With harmonic transition-state theory on optB88-vdW//rev-vdW-DF2, we obtain for the reaction Si2H6* + Cl* → SiH3SiH2* + HCl* on Si-terminated PtSi(011) (axes b < a < c) precovered with 6.3 Cl per nm² (1.58 nm² cell) (remark: the same calculation in rev-vdW-DF2 missed its lab check on clean surfaces' barriers; the barrier may be too high, as the path starts above the reactants' lowest state; the surface itself rearranges; the layer rearranges into a higher form than its reference, and a lower one may exist) a log10 of the backward rate constant in s⁻¹ (300 °C, per site at unit coverages) of 2.5.
Calculations on Ir(C₂H₄)₂(acac) adsorbed on the (211) facet of iridium precovered with 2.2 B per square nanometre (1.82 nm² cell, acac: acetylacetonate) with rev-vdW-DF2 (remark: this method missed its lab check on clean surfaces; it may split as it lands) yield an adsorption energy (negative if bound) of -3.14 eV and a change in adsorption energy from the clean surface (positive if weaker) of 0.06 eV.
Calculations on Li on Te's site in α-TeO2 (P41212) (in the growth that favours it most, with chemical potentials relative to the elements of -3.21 eV for Li and -0.97 eV for Te) with r2SCAN with HSE06 band edges (remark: not checked against measurements) yield a formation energy with Fermi level at valence band top (charge -1) of 4.91 eV, a formation energy with Fermi level at valence band top (charge -2) of 6.63 eV, a formation energy with Fermi level at valence band top (charge -3) of 7.86 eV and a formation energy with Fermi level in mid gap of 1.61 eV.
Calculations on an In atom (bonded to 5 O; 2.64 Å from the defect) at an O vacancy holding two H (charge +2; as one H on metal and a hydroxyl; the missing O was bonded to 2 In and 2 Zn; nearest metals Zn at 1.9 Å, In at 2.4 Å, Zn at 2.7 Å, In at 2.7 Å and Zn at 3.1 Å) in amorphous InZnO_x (In/Zn = 1/2) with LAK on r2SCAN geometries (remark: such values missed their lab check, which had only other elements; a learned potential made the glass) yield a quadrupole coupling C_Q of ¹¹⁵In of -163 MHz.
With DD-r2SCAN, we obtain for a vacancy of Se next to a vacancy of Se in zinc-blende ZnSe (F-43m) (in its lowest form at each charge) (remark: not checked against measurements) a transition level above valence band (+2/0) of 1.61 eV, a pressure coefficient of the transition level's height above the valence band (+2/0) of -92 meV/GPa and a pressure coefficient of the transition level's depth below the conduction band (+2/0) of 162 meV/GPa.
With PBEsol on r2SCAN geometries, we obtain for cobalt diffusing by the vacancy mechanism in Ag (Fm3̄m) (substitutional on the Ag site, paired with V_Ag) (remark: not checked against measurements) a migration barrier (in all three dimensions) of 0.87 eV, a top of the highest hop in which the guest moves (above the lowest guest-vacancy pair) of 0.87 eV and a solute-vacancy binding energy (positive if they attract) of 0.02 eV.
Calculations on an In atom (bonded to 5 O; 2.53 Å from the defect) at interstitial H (charge +1; as a hydroxyl; nearest metals In at 2.5 Å, In at 2.6 Å, Ga at 2.9 Å, In at 3.2 Å and In at 3.5 Å) in InGaZnO₄ (amorphous, low density, 5.53 g/cm³) with DFT (r2SCAN) (remark: such values missed their lab check, which had only other elements; a learned potential made the glass) yield a quadrupole coupling C_Q of ¹¹⁵In of 334 MHz and a field-gradient asymmetry η of 0.44.
With HISS, we obtain for the oxygen vacancy near the interface between a HfO₂/SiO₂ stack and Si₀.₇₅Ge₀.₂₅(001) strained to the silicon lattice (0.3 Å into the Si0.75Ge0.25 from interface 1, the upper (001) face of Si0.75Ge0.25 against SiO2, total charge 0, reaction: Si-Si + H2S → Si-SH + H-Si) (remark: one path at one site in one model; an end point may not be fully relaxed; the path dips below its end; not checked against measurements) an energy of the final state relative to the neutral site alone and H2S in the gas of 0.65 eV.